Calculated properties

TeO3 (R-3c), N on O's site, in equilibrium with the phases into which the crystal would decompose / r²SCAN with HSE06 band edges / E_form at the VBM (q = +3): 0.44 eV / E_form at the VBM (q = +2): 1.51 eV / E_form at the VBM (q = 0): 4.84 eV / E_form at the VBM (q = -1): 7.69 eV
Ga5As3Se3 (Pmm2), Se-site F, 1b lattice site, (x, y, z) = (0, 0.5, 0.76), growth limit where this defect forms most easily / r²SCAN+rVV10 with HSE06 band edges / E_form at the VBM (q = +1): 0.18 eV / E_form at the VBM (q = -1): 2.39 eV / E_form at the VBM (q = -2): 4.53 eV / E_form at the VBM (q = -3): 6.17 eV